Simulation summary

Q: What does HSE06 hybrid DFT give for tetragonal W8Cr (space group I4/mmm)?
A: The DOS near EF (about ±0.2 eV) is 0.315 states/eV per atom.

Q: What does DFT (PBEsol) give for La2AgAuGa4 (space group Amm2)?
A: The vL (polycrystal) is 4.073 km/s, the speed of sound (shear waves, polycrystal) is 2.277 km/s and the θD^el is 276.1 K.

Task: estimate the WC result for the (1 1 0) surface plane of tetragonal Y2ScZn (space group P4mm) (4.8 Å film) (remark: doubtful: it includes the strain energy of another functional's geometry).
Answer: surface energy γ 1.20 J/m²

Task: estimate the rMS-RPBEl result for a neutral gallium antisite on the niobium site (Ga_Nb) in tetragonal NbZn2Ga (space group P4/mmm) (32-atom cell).
Answer: DOS near EF (about ±0.4 eV) 0.242 states/eV per atom